Q: What does r2SCAN give for Th2Rh2Hg [P4/mbm]?
A: The hyperbolic bandwidth is 0.00 eV, the chroma in the L*a*b* color space is 5, the CIELAB L* is 80, the CIELAB a* is 2, the b* is 4 and the lowest principal plasma energy is 3.73 eV.

Task: estimate the r2SCAN+rVV10 result for NbNi8 [I4/mmm].
Answer: hyperbolic bandwidth 0.00 eV, chroma in the L*a*b* color space 2, CIELAB L* 85, CIELAB a* 1, b* -1 and lowest principal plasma energy 4.10 eV

Q: What does r2SCAN give for Pr2Th3 [R-3m]?
A: The hyperbolic bandwidth is 0.00 eV, the chroma in the L*a*b* color space is 2, the CIELAB L* is 89, the CIELAB a* is -2, the b* is -1 and the lowest principal plasma energy is 4.48 eV.

Task: estimate the r2SCAN result for Mo12NiSi3 [Fm-3].
Answer: hyperbolic bandwidth 0.00 eV, chroma in the L*a*b* color space 3, CIELAB L* 82.5, CIELAB a* -1, b* 3 and lowest principal plasma energy 3.18 eV

Q: What does r2SCAN give for Ti2Nb2C3 [C2/m]?
A: The hyperbolic bandwidth is 0.00 eV, the chroma in the L*a*b* color space is 3, the CIELAB L* is 75, the CIELAB a* is 2, the b* is 2 and the lowest principal plasma energy is 2.82 eV.

Task: estimate the r2SCAN result for Sc3ReO [C2/m].
Answer: hyperbolic bandwidth 0.00 eV, chroma in the L*a*b* color space 1, CIELAB L* 73, CIELAB a* 0.00, b* -1 and lowest principal plasma energy 2.09 eV

Task: estimate the r2SCAN result for Ca2Pd2Cu [Immm].
Answer: hyperbolic bandwidth 0.00 eV, chroma in the L*a*b* color space 3, CIELAB L* 74, CIELAB a* 3, b* 1 and lowest principal plasma energy 4.17 eV

Q: What does r2SCAN give for Sr3Zn2As4 [C2/m]?
A: The hyperbolic bandwidth is 0.07 eV, the chroma in the L*a*b* color space is 5, the CIELAB L* is 66.3, the CIELAB a* is -1, the b* is -5 and the solar absorptance of a flat surface is 68 %.